Simulation summary

When NaCu2AsSe4 in I-42m is calculated with r2SCAN, the energy above the hull (EAH) is 47 meV/atom, the cohesion energy is 3.11 eV per atom and the ρ is 4.77 g/cc.
We ran r2SCAN on Ca2Ni3RuSi4 in P-4m2 and found that its average Ca Bader charge is 1.38 e, its average Ni Bader charge is -0.71 e, its average Ru Bader charge is -1.20 e and its average Si Bader charge is 0.14 e.
We ran HSE06 on C4H11BBrF4N in P21/m and found that its theoretical electronic band gap is 6.67 eV.
We ran r2SCAN on Gd2WO6 in P212121 and found that its Gd spin moment magnitude (with SOC) is 6.83 μB.
We ran r2SCAN on YCu3Se3 in R-3 and found that its electron density-of-states effective mass is 2.3 m_e, its effective density of states in the conduction band at 300 K is 8.6e+19 per cm³, its energy of the next conduction band above the lowest one is 0.18 eV, its mh* is 0.57 m_e, its density of states effective mass of holes is 1.1 m_e and its valence-band effective DOS at 300 K is 2.7e+19 per cm³.
When CsNaZnTe2 in C2/c is calculated with r²SCAN+rVV10, the electron density-of-states effective mass is 0.44 m_e, the effective density of states in the conduction band at 300 K is 7.2e+18 per cm³, the energy of the next conduction band above the lowest one is 0.37 eV, the mh* is 0.86 m_e, the density of states effective mass of holes is 0.93 m_e and the valence-band effective DOS at 300 K is 2.2e+19 per cm³.
We ran r²SCAN+U on NaNpTaO6 in P-31c and found that its Np spin moment magnitude (with SOC) is 0.96 μB and its net spin moment with SOC is 0.93 μB per formula unit.
We ran r2SCAN on Fe2TiIn in P4/mmm and found that its reflectance at a wavelength of 450 nm is 46 %, its reflectance at a wavelength of 550 nm is 50 %, its reflectance at a wavelength of 633 nm is 56 % and its reflectance at a wavelength of 650 nm is 57 %.